Simulation summary

When La₂Ni₉Ge (Cmmm, no. 65) is calculated with r2SCAN meta-GGA, the La 5d partial density of states at the Fermi level per eV per La atom is 0.29, the La 4f partial density of states at the Fermi level per eV per La atom is 0.046, the Ni 3d partial density of states at the Fermi level per eV per Ni atom is 0.71, the Ge 4s partial density of states at the Fermi level per eV per Ge atom is 0.012 and the Ge 4p partial density of states at the Fermi level per eV per Ge atom is 0.34.
When AuCu3-type LuPd₃ is calculated with r2SCAN meta-GGA, the Lu 5d partial density of states at the Fermi level per eV per Lu atom is 0.33, the Lu 4f partial density of states at the Fermi level per eV per Lu atom is 0.002 and the Pd 4d partial density of states at the Fermi level per eV per Pd atom is 0.40.
We ran r2SCAN meta-GGA on CaFeNiAs₂ (I-4m2, no. 119) and found that its Ca 3d partial density of states at the Fermi level per eV per Ca atom is 0.18, its Fe 3d partial density of states at the Fermi level per eV per Fe atom is 0.57, its Ni 3d partial density of states at the Fermi level per eV per Ni atom is 0.46, its As 4s partial density of states at the Fermi level per eV per As atom is 0.022 and its As 4p partial density of states at the Fermi level per eV per As atom is 0.27.
We ran r2SCAN meta-GGA on HfCo₅B₂ (Immm, no. 71) and found that its Hf 5d partial density of states at the Fermi level per eV per Hf atom is 0.41, its Co 3d partial density of states at the Fermi level per eV per Co atom is 0.75 and its B 2p partial density of states at the Fermi level per eV per B atom is 0.15.
We ran r2SCAN meta-GGA on BaPdAg (P-6m2, no. 187) and found that its Ba 5d partial density of states at the Fermi level per eV per Ba atom is 0.38, its Pd 4d partial density of states at the Fermi level per eV per Pd atom is 0.16 and its Ag 4d partial density of states at the Fermi level per eV per Ag atom is 0.045.
We ran r2SCAN+U on ZnNi₂O₃(O₂) (C2/m, no. 12) and found that its Zn 3d partial density of states at the Fermi level per eV per Zn atom is 0.018, its Ni 3d partial density of states at the Fermi level per eV per Ni atom is 0.17 and its O 2p partial density of states at the Fermi level per eV per O atom is 0.14.
We ran r2SCAN+rVV10 on La₄AlSbN (Cmcm, no. 63) and found that its La 5d partial density of states at the Fermi level per eV per La atom is 0.85, its La 4f partial density of states at the Fermi level per eV per La atom is 0.11, its Al 3p partial density of states at the Fermi level per eV per Al atom is 0.65, its Sb 5s partial density of states at the Fermi level per eV per Sb atom is 0.009, its Sb 5p partial density of states at the Fermi level per eV per Sb atom is 0.093 and its N 2p partial density of states at the Fermi level per eV per N atom is 0.064.
We ran r2SCAN meta-GGA on ZrCo₄Sn₆ (I-42m, no. 121) and found that its Zr 4d partial density of states at the Fermi level per eV per Zr atom is 0.96, its Co 3d partial density of states at the Fermi level per eV per Co atom is 0.75, its Sn 5s partial density of states at the Fermi level per eV per Sn atom is 0.029 and its Sn 5p partial density of states at the Fermi level per eV per Sn atom is 0.18.